1. GaSc2Au in Fm-3m: WC density of states within about 0.2 eV of the Fermi level 0.871 states/eV per atom
2. FeCoNi2 in P4/mmm, +2% biaxial strain in the (001) plane: SCAN density of states within about 0.2 eV of the Fermi level 0.560 states/eV per atom, mean Fermi velocity 4.246 10⁵ m/s, spin polarisation near the Fermi level -49.93 %, largest spin moment on one atom 3.029 μB
3. Ta2VB4 in Immm: r²SCAN density of states within about 0.2 eV of the Fermi level 0.338 states/eV per atom
4. In3GaAlSb5 in R3m: OFR2 density of states within about 0.2 eV of the Fermi level 0.032 states/eV per atom
5. Nb2MoPt in P4/mmm, on the lattice of Nb2MoCu: SCAN density of states within about 0.2 eV of the Fermi level 0.856 states/eV per atom, mean Fermi velocity 3.940 10⁵ m/s
6. Rb2PdF5 in P4/mmm, -1.2% biaxial strain parallel to (100): HSE06 density of states within about 0.2 eV of the Fermi level 0.053 states/eV per atom, energy relative to the unstrained cell 1.451 meV/atom, mean in-plane stress, positive in tension -0.989 GPa
7. Ti2ZrVGe2 in P-4m2, -1.5% biaxial strain parallel to (001): HSEsol density of states within about 0.2 eV of the Fermi level 0.652 states/eV per atom
8. W2Co3Al in Cmmm, -1.2% biaxial strain parallel to (001): HSE06 density of states within about 0.2 eV of the Fermi level 0.357 states/eV per atom, energy relative to the unstrained cell 5.986 meV/atom, mean in-plane stress, positive in tension -6.253 GPa
9. CoRu3Ni4 in P4/mmm, keeping the CoPt3Ni4 lattice: r²SCAN density of states within about 0.2 eV of the Fermi level 1.364 states/eV per atom, spin polarisation near the Fermi level -24.84 %, largest spin moment on one atom 2.117 μB
10. InGa3P2Sb2 in P3m1, -1.5% biaxial strain parallel to (0001): PBEsol density of states within about 0.2 eV of the Fermi level 0.052 states/eV per atom, energy relative to the unstrained cell 5.039 meV/atom, mean in-plane stress, positive in tension -2.154 GPa
11. SrAuZn2Ge in I4mm, keeping the CaAuZn2Ge lattice: MS2 density of states within about 0.2 eV of the Fermi level 0.301 states/eV per atom
12. La2Sn2Te in R-3m: PBEsol density of states within about 0.2 eV of the Fermi level 0.432 states/eV per atom, Drude plasma energy (mean over directions) 3.508 eV, Drude plasma energy (in the basal plane) 4.056 eV, Drude plasma energy (along c) 2.005 eV, resistivity times mean free path, ρλ (mean over directions) 24.25 10⁻¹⁶ Ω m², resistivity times mean free path, ρλ (in the basal plane) 18.42 10⁻¹⁶ Ω m²
13. InBi in I4/m: HISS density of states within about 0.2 eV of the Fermi level 0.434 states/eV per atom
14. Cu2ZnSnSe3Te in Cm, -2.4% biaxial strain parallel to (001): r²SCAN+SOC density of states within about 0.2 eV of the Fermi level 0.034 states/eV per atom
15. MgScPt in Cmcm, -4.5% biaxial strain parallel to (001): BEEF-vdW density of states within about 0.2 eV of the Fermi level 0.666 states/eV per atom, energy relative to the unstrained cell 41.13 meV/atom, mean in-plane stress, positive in tension -7.865 GPa
16. ZrMoN2 in Pmmn, keeping the ZrTiN2 lattice: MN15-L density of states within about 0.2 eV of the Fermi level 0.557 states/eV per atom